Simulation summary

Task: estimate the r²SCAN result for Cd₃Pb₂Se₄Te (space group R3m, rhombohedral).
Answer: E_form -0.6 eV per atom

Task: estimate the mBEEF result for Au8InSn2 (space group C2/m) (remark: doubtful: it includes the strain energy of another functional's geometry).
Answer: E_form -0.1 eV per atom

Task: estimate the rev-vdW-DF2 result for Au₂Ge₂ScY (space group P3m1, trigonal).
Answer: E_form -0.8 eV per atom

Task: estimate the RPA@r2SCAN result for AsInSr (space group P-6m2, hexagonal).
Answer: E_form -0.6 eV per atom

Task: estimate the MACE-MPA-0 (machine-learned potential) result for In₂Ta₃Zr₃ (space group I4mm, tetragonal).
Answer: E_form -0.1 eV per atom

Task: estimate the RPA@r2SCAN result for Sr2AgBi (space group P4/mmm) (started as P4/mmm (form 2)).
Answer: E_form -0.6 eV per atom

Task: estimate the r2SCAN+rVV10 result for Ca5Se2I6 (space group C2/m).
Answer: E_form -2.0 eV per atom

Task: estimate the optB88-vdW result for AuTi₄Tl₃ (space group P4/mmm, tetragonal) (remark: doubtful: it includes the strain energy of another functional's geometry).
Answer: E_form 0.0 eV per atom

Q: What does vdW-DF-C09 give for Y2CoPt3Si4 (space group P-4m2) (remark: doubtful: it includes the strain energy of another functional's geometry)?
A: The E_form is -1.0 eV per atom.

Q: What does HSE give for AuCoCu₃In (space group P3m1, trigonal)?
A: The E_form is -0.1 eV per atom.

Task: estimate the HSE result for InNi₄SbSn₂ (space group I4/mmm, tetragonal).
Answer: E_form 0.1 eV per atom

Q: What does r²SCAN give for CaPbHfNbO6 (space group P4/nmm)?
A: The E_form is -2.9 eV per atom.

Q: What does LDA give for AlPSe (space group P2₁/m, monoclinic)?
A: The E_form is -0.5 eV per atom.

Q: What does HSE give for Au₂P₄Pb₃Zn₂ (space group P-3m1, trigonal) (remark: doubtful: it includes the strain energy of another functional's geometry)?
A: The E_form is -0.1 eV per atom.

Q: What does LDA give for FH₄InNa₂O₄ (space group P4/nmm, tetragonal) (remark: doubtful: it includes the strain energy of another functional's geometry)?
A: The E_form is -1.7 eV per atom.

Task: estimate the vdW-DF-cx result for zirconium nickel tin (ZrNiSn) (space group Cmcm, orthorhombic) (remark: doubtful: it includes the strain energy of another functional's geometry).
Answer: E_form -0.4 eV per atom

Task: estimate the r²SCAN result for BaHgSn (space group P6₃/mmc, hexagonal).
Answer: E_form -0.7 eV per atom

Task: estimate the GGA-PBEsol result for Cs₃O₄Re (space group I-42m, tetragonal).
Answer: E_form -1.7 eV per atom

Q: What does HSE give for Al₄NiTi (space group P-1, triclinic) (remark: doubtful: it includes the strain energy of another functional's geometry)?
A: The E_form is -0.4 eV per atom.

Q: What does LDA give for GeSc₂Se₄ (space group C2/m, monoclinic) (remark: doubtful: it includes the strain energy of another functional's geometry)?
A: The E_form is -1.2 eV per atom.

Q: What does rVV10 give for ClHSTi (space group R3m, rhombohedral)?
A: The E_form is -1.2 eV per atom.

Task: estimate the r²SCAN result for BPt₆Ti₂ (space group Fm-3m, cubic).
Answer: E_form -0.6 eV per atom

Task: estimate the GGA-PBEsol result for FeNa₂S₄Sn (space group Fmm2, orthorhombic).
Answer: E_form -0.6 eV per atom

Task: estimate the PET-OMat-S (machine-learned potential) result for dicalcium stannide (Ca₂Sn) (space group Pnma, orthorhombic).
Answer: E_form -0.7 eV per atom

Q: What does HSE give for Cr₃NPt (space group P-4m2, tetragonal) (remark: doubtful: it includes the strain energy of another functional's geometry)?
A: The E_form is -0.4 eV per atom.

Task: estimate the PET-OMat-S (machine-learned potential) result for CdSe₄TeZn₄ (space group R3m, rhombohedral).
Answer: E_form -0.6 eV per atom

Task: estimate the r²SCAN result for Cl₅Rb₂SbSe (space group I4mm, tetragonal).
Answer: E_form -1.4 eV per atom

Task: estimate the r²SCAN result for Cu4P3S4 (space group P-1).
Answer: E_form -0.3 eV per atom

Task: estimate the rSCAN result for BF₅Pb (space group Pmn2₁, orthorhombic) (remark: doubtful: it includes the strain energy of another functional's geometry).
Answer: E_form -2.9 eV per atom

Q: What does GGA-PBEsol give for GeMgO₄Zn₂ (space group I-42m, tetragonal)?
A: The E_form is -1.6 eV per atom.

Q: What does r²SCAN give for MgNi2O3 (space group Immm)?
A: The E_form is -1.8 eV per atom.

Task: estimate the r²SCAN result for BCePRu₂ (space group Cmcm, orthorhombic).
Answer: E_form -0.7 eV per atom